DFT results

| compound | space group | case | experiment | theory | remark | electron affinity [eV] |
|---|---|---|---|---|---|---|
| 3R-MoS2 | - | two-dimensional structure, 3L | MoS2 (P63/mmc): electron affinity = 4 eV | rev-vdW-DF2 | doubtful | 4.39 |
| TlI | - | two-dimensional structure | - | DFT-PBE | - | 2.61 |
| GeSc2SeTe3 | No. 44 | (100) face, 11.4 Å slab | - | PW91 | - | 4.24 |
| Ge2SbAlSe5 | No. 156 | two-dimensional structure, 1 monolayer | - | DFT-HSE06 | doubtful | 4.91 |
| Zn6SeTe5 | No. 5 | (100) face, 12.7 Å slab | - | HSE06@PBE | - | 3.25 |
| chalcopyrite GaAgS2 | - | (110) face, 8.2 Å slab | - | DFT-PBE | - | 4.38 |
| In2GaP3 | I-4m2 | (100) surface, 4.0 Å film | - | DFT (LDA) | - | 4.11 |
| CuPt-ordered GaInAs2 | R3m | (11-20) surface, 4.2 Å film | - | DFT-PBEsol | - | 3.65 |
| 4H-SiC | - | (10-10) face, 5.3-Å-thick slab passivated with hydrogen | - | RPBE | - | 1.77 |
| Al2InP3 | - | (010) thin film, ~12 Å thick ({110} of the parent cubic lattice), outermost P replaced by As | - | HSE06@PBE | - | 4.04 |
| AgCuCl2 | P3m1 | (11-20) surface, 5.9 Å film | - | HSEsol | - | 3.78 |
| rhombohedral LaOF | R-3m | (0001) surface, 13.4 Å film | - | DFT-PBEsol | - | 1.62 |
| GeSb2Se4 | No. 160 | two-dimensional structure, 1 monolayer | - | DFT (LDA) | doubtful | 5.72 |
| rock-salt PbSe | No. 225 | (001) face, 9.3 Å slab | PbSe (Fm-3m): electron affinity = 4.2 eV | DFT-HSE06 | - | 3.51 |
| Al2YN3 | No. 36 | (110) face, 10.0 Å slab | - | DFT-PBEsol | - | 1.73 |
| ZnMg2O3 | No. 164 | (10-10) face, 5.2 Å slab | - | DFT-PBEsol | - | 4.27 |